Computed values

With r²SCAN, we obtain for Sc₅SnS₄ (space group I4/m) an average interband contribution to Im(ε) in the 800–2500 nm range of 11.
With r²SCAN, we obtain for Pd2PtBi (space group P4/mmm) an average interband contribution to Im(ε) in the 800–2500 nm range of 20.
With r²SCAN, we obtain for Mg₄Ag₅ (space group P6₃/mcm) an average interband contribution to Im(ε) in the 800–2500 nm range of 30.
Calculations on WAl5 (space group P6322) with r²SCAN yield an average interband contribution to Im(ε) in the 800–2500 nm range of 18.
Calculations on LiRh₂Si₂ (space group P4/mbm) with r²SCAN yield an average interband contribution to Im(ε) in the 800–2500 nm range of 23.
Calculations on MoFeRh₂ (space group I4/mmm) with r²SCAN yield an average interband contribution to Im(ε) in the 800–2500 nm range of 35.
With r²SCAN, we obtain for HfTa₂ (space group P6₃/mmc) an average interband contribution to Im(ε) in the 800–2500 nm range of 46.
With r²SCAN, we obtain for UCuAsN (space group P4/nmm) an average interband contribution to Im(ε) in the 800–2500 nm range of 21.
Calculations on Ti₅Ge₂As₂ (space group Cmce) with r²SCAN yield an average interband contribution to Im(ε) in the 800–2500 nm range of 38.
Calculations on Sc2WIr5B2 (space group P4/mbm) with r²SCAN yield an average interband contribution to Im(ε) in the 800–2500 nm range of 18.
With r²SCAN, we obtain for La2O3-type uranium sesquinitride an average interband contribution to Im(ε) in the 800–2500 nm range of 16.
Calculations on Pt5As2 (space group C2/c) with r²SCAN yield an average interband contribution to Im(ε) in the 800–2500 nm range of 41.
With r²SCAN, we obtain for NbNiSi (space group Pnma) an average interband contribution to Im(ε) in the 800–2500 nm range of 29.
Calculations on Sc5Ru4Ge (space group P4/mmm) with r²SCAN yield an average interband contribution to Im(ε) in the 800–2500 nm range of 22.
Calculations on La₂TiRh₄As₃ (space group P4̄m2) with r²SCAN yield an average interband contribution to Im(ε) in the 800–2500 nm range of 23.
With r²SCAN, we obtain for YScZn2Sn2 (space group P63/mmc) an average interband contribution to Im(ε) in the 800–2500 nm range of 24.
Calculations on Zr5Ir6In (space group Immm) with r²SCAN yield an average interband contribution to Im(ε) in the 800–2500 nm range of 34.
With r²SCAN, we obtain for LaZrIr₂Al (space group I4̄m2) an average interband contribution to Im(ε) in the 800–2500 nm range of 34.
With r²SCAN, we obtain for Ag₄Ga (space group I4/m) an average interband contribution to Im(ε) in the 800–2500 nm range of 38.
Calculations on Sc₂AlB₆ (space group P6/mmm) with r²SCAN yield an average interband contribution to Im(ε) in the 800–2500 nm range of 24.
Calculations on CaAg₂Sn₂ (space group I4/mmm) with r²SCAN yield an average interband contribution to Im(ε) in the 800–2500 nm range of 17.
With r²SCAN, we obtain for VMn2Ga5 (space group I4/mmm) an average interband contribution to Im(ε) in the 800–2500 nm range of 35.
With r²SCAN, we obtain for PtSb₂ (platinum diantimonide) (space group Pnnm) an average interband contribution to Im(ε) in the 800–2500 nm range of 13.
Calculations on CoPt (space group I4₁/amd) with r²SCAN yield an average interband contribution to Im(ε) in the 800–2500 nm range of 45.